Simulation summary

Ta2RuNiSi2 [R3m], (11-20) surface, 4.1 Å film
functional: SCAN+rVV10
ionization energy: 4.42 eV

BiSb3Te6, (010) film, ~8 Å thick, indexed on the ordered crystal's axes, outermost Te replaced by Se
functional: r2SCAN meta-GGA
ionization energy: 5.03 eV

Cl2GeY2, sheet
functional: DFT-LDA
ionization energy: 4.73 eV

As2Ba2Mg [Cmc21, orthorhombic], (100)-oriented surface, 6.8 Å thick film
functional: HSE12s
ionization energy: 3.40 eV

NaO2Cl [C2/c], (100) surface, 5.8 Å film
functional: HSE12
ionization energy: 6.57 eV

GaInS2 [P63mc, hexagonal], sheet, 1 monolayer
functional: vdW-DF-cx
remark: doubtful
ionization energy: 6.39 eV

Ba2CuLiP2 [P-6m2, hexagonal], (11-20)-oriented surface, 4.3 Å thick film
functional: r2SCAN meta-GGA
ionization energy: 2.16 eV

AgO8ScTe2 [Cmmm, orthorhombic], (010)-oriented surface, 3.6 Å thick film
functional: mBEEF
ionization energy: 5.84 eV

AsClSe, sheet
functional: DFT (PBEsol)
ionization energy: 5.83 eV

AlGaN2 [Pca21, orthorhombic], (100)-oriented surface, 13.6 Å thick film
functional: HSE06@PBE
ionization energy: 6.53 eV

S2SnSr [Pmn21, orthorhombic], (010)-oriented surface, 11.8 Å thick film
functional: HSE06 hybrid DFT
ionization energy: 2.97 eV

CrAlSe3 [P21/m], sheet, 2 layers
functional: revTPSS
ionization energy: 5.70 eV

Al3In2P4Sb [R3m, rhombohedral], (11-20)-oriented surface, 6.1 Å thick film
functional: DFT-LDA
ionization energy: 5.12 eV

In4S2Se3Te [Pm, monoclinic], sheet, 2 ML
functional: r2SCAN+D4
remark: doubtful
ionization energy: 6.09 eV

CsRbPdSe2 [Imm2], (100) surface, 3.8 Å film
functional: HSE06 hybrid DFT
ionization energy: 3.97 eV

Ge2O3, V_Ge^{×} (3-fold site) in a sheet, 30-atom simulation cell
functional: r2SCAN meta-GGA
ionization energy: 6.49 eV

KAcSeTe [R3m], (11-20) surface, 4.6 Å film
functional: HSE12
ionization energy: 5.46 eV

Ca2FN [Fd-3m, cubic], (001)-oriented surface, 4.9 Å thick film
functional: HSE06 hybrid DFT
ionization energy: 3.33 eV

Ba2S3Sr [P-3m1, trigonal], (10-10)-oriented surface, 11.4 Å thick film
functional: DFT (PBEsol)
ionization energy: 3.73 eV

SrTe2 [I4/mcm, tetragonal], (100)-oriented surface, 3.5 Å thick film
functional: HSE06 hybrid DFT
ionization energy: 5.04 eV

Hf3PtS8 [P2/m, monoclinic], sheet, 1 monolayer
functional: optB88-vdW
ionization energy: 6.61 eV

Br6CdInTl [P312, trigonal], (11-20)-oriented surface, 3.5 Å thick film
functional: HISS
ionization energy: 8.08 eV

BiCaNa3Sb2Sr2 [Amm2, orthorhombic], (010)-oriented surface, 13.9 Å thick film
functional: HISS
ionization energy: 2.93 eV

CsHSe [R3m], (11-20) surface, 8.4 Å film
functional: sX-LDA
ionization energy: 4.89 eV